Task: estimate the N12 result for HfAgZn4 [P4/mmm].
Answer: density of electronic states g(E) within roughly 0.2 eV on either side of the Fermi level 0.369 states/eV per atom

Task: estimate the SCAN+rVV10 result for Ti3Al2 intermetallic [R-3m].
Answer: density of electronic states g(E) within roughly 0.2 eV on either side of the Fermi level 0.535 states/eV per atom, spin polarization P close to the Fermi level -22.24 % and maximum local spin moment 0.810 μB

Q: What does HSE06 give for Mo6IrAl intermetallic [Pm-3]?
A: The calculated energy band gap is 0.00 eV.

Q: What does PBEsol give for Mg2Zn5Se2Te5 [R3m]?
A: The volume is 27.6 Å³/atom.

Task: estimate the HSE06 result for W4Pd intermetallic [Fmmm].
Answer: heat of formation 0.08 eV/atom

Q: What does r²SCAN+rVV10 give for the tungsten chromium oxide WCr2O8 [P-3m1]?
A: The crystallographic density Dx is 4.672 g/cc and the length of lattice vector a is 5.452 angstrom.

Q: What does HSE06 give for ScRhFeCd intermetallic [I-4m2] (remark: doubtful: it relaxed to a cell whose proportions differ from the given one's by over 8%)?
A: The volume is 16.8 Å³/atom.

Task: estimate the HISS result for Ba2SiAl [R3m].
Answer: calculated energy band gap 0.00 eV

Q: What does r²SCAN+D3(BJ) give for ordered In0.5Al0.25Ga0.25S [Cm]?
A: The total (electronic + ionic) dielectric constant is 25.1.

Q: What does MACE-MPA-0 (machine-learned potential) give for TiCo2Si [Fm-3m]?
A: The volume is 11.6 Å³/atom.

Task: estimate the r²SCAN+rVV10 result for La6Te4SO [C2/m].
Answer: volume 29.0 Å³/atom

Q: What does PET-OMat-S (machine-learned potential) give for the platinum hafnium germanide Pt2HfGe2 [I4/mmm] (remark: doubtful: it relaxed to a cell whose proportions differ from the given one's by over 8%)?
A: The volume is 17.9 Å³/atom.

Task: estimate the HSE06 result for GaTaO4 (gallium tantalate) [C2/m] (keeping the InTaO4 lattice).
Answer: calculated lowest direct band-gap energy E_dir 5.456 eV

Q: What does r²SCAN+SOC give for the sodium magnesium rhodium hydride NaMgRhH6 [F-43m] (remark: doubtful)?
A: The directionally averaged hole effective mass (harmonic mean) is 0.803 mₑ.

Q: What does r²SCAN give for rock-salt ZrN [Fm-3m] (+1.5% uniaxial strain along [111])?
A: The length of lattice vector a is 4.596 angstrom, the crystallographic density Dx is 7.200 g/cc, the average distance from each atom to its closest neighbor is 2.298 angstrom, the minimum first-shell distance around Zr is 2.298 angstrom, the longest center-to-vertex distance in the Zr coordination polyhedron is 2.298 angstrom and the mean lateral strain ε_lat is -0.423 %.
Experiment gives unstrained ZrN (cubic, Fm-3m) a density of 7.32 g/cm³ (293 K). Experiment gives unstrained ZrN (fcc, Fm-3m) a = 4.577 Å.

Task: estimate the mTASK result for ordered Sr0.5Ca0.5O [I41/amd].
Answer: electron band mass 0.57 mₑ

Task: estimate the r²SCAN+rVV10 result for Nb6Pt3CuNi2 intermetallic [C2/m].
Answer: density of electronic states g(E) within roughly 0.4 eV on either side of the Fermi level 0.647 states/eV per atom and E_mix (ref. Nb2PtNi and Nb2PtCu, both P4/mmm) -1.746 meV/atom

Task: estimate the PBEsol result for HfTiCu intermetallic [I4mm].
Answer: density of electronic states g(E) within roughly 0.2 eV on either side of the Fermi level 0.596 states/eV per atom, average vF 3.302 10⁵ m/s, VRH shear modulus G 59.65 GPa, polycrystalline Young's modulus (Hill) 155.7 GPa, elastic stiffness constant C11 211.4 GPa and elastic stiffness constant C12 79.73 GPa

Q: What does rVV10 give for Nb2SnSSe5 [P3m1]?
A: The K0 is 40 GPa.

Task: estimate the PBEsol result for Au2CuAgIn8 [I4/mmm].
Answer: density of electronic states g(E) within roughly 0.4 eV on either side of the Fermi level 0.332 states/eV per atom, highest phonon frequency at q = 0 for the cell used in the calculation 165.5 cm^-1 and E_mix (ref. AuCuIn4 and AuAgIn4, both P4/mmm) 0.841 meV/atom

Task: estimate the r²SCAN+D3(BJ) result for I8BrCl3 [P1].
Answer: mean nearest-neighbor distance dNN(Cl) 2.561 angstrom

Q: What does PBEsol give for ZnIn2Se4 (zinc indium selenide) [P-42m]?
A: The K0 is 38 GPa.

Task: estimate the r²SCAN result for TiSn3O8 [C222].
Answer: volume 13.2 Å³/atom

Q: What does optB88-vdW give for GaNbO4 (gallium niobate) [F-43m] (keeping the AlNbO4 lattice)?
A: The calculated lowest direct band-gap energy E_dir is 5.220 eV.

Task: estimate the r²SCAN result for BaMn2Bi2 [I4/mmm] (at 2 GPa) (remark: without LO-TO splitting).
Answer: highest-frequency Γ mode without LO–TO splitting 193 cm^-1

Q: What does HSE06 give for A15 Ta3Au (+1% biaxial strain parallel to (001), zero out-of-plane strain)?
A: The density of electronic states g(E) within roughly 0.2 eV on either side of the Fermi level is 1.071 states/eV per atom, the E_strain is 5.559 meV/atom and the direction-averaged in-plane stress σip (positive for tension) is 5.043 GPa.

Q: What does r²SCAN give for Ge2HfO4 [P42/mbc]?
A: The total (electronic + ionic) dielectric constant is 17.5.

Q: What does HSE06 give for the lithium strontium silver oxide LiSr2AgO4 [P4/mmm] (+1.5% strain applied along the [001] axis)?
A: The calculated lowest direct band-gap energy E_dir is 2.461 eV, the E_strain is 1.552 meV/atom and the σ (uniaxial, tension positive) is 2.388 GPa.

Q: What does CHGNet 0.3.0 (machine-learned potential) give for the zirconium nickel phosphide ZrNi2P2 [I4/mmm] (+1% (100) biaxial strain) (remark: without LO-TO splitting)?
A: The highest-frequency Γ mode without LO–TO splitting is 307 cm^-1.

Task: estimate the vdW-DF-C09 result for the strontium gold zinc germanide SrAuZn2Ge [I4mm].
Answer: density of electronic states g(E) within roughly 0.2 eV on either side of the Fermi level 0.302 states/eV per atom

Task: estimate the r²SCAN result for AgCu2Pt [I-4m2].
Answer: basal-plane resistivity due to electron-phonon scattering at 300 K 3.433 μΩ cm, c-axis electron-phonon resistivity at 300 K 3.556 μΩ cm, total EPC strength λ 0.140 and average distance an electron travels between collisions at 300 K 29.15 nm

Q: What does PBEsol+DMFT give for FeNi5 intermetallic [Cmmm]?
A: The calculated energy band gap is 0.00 eV.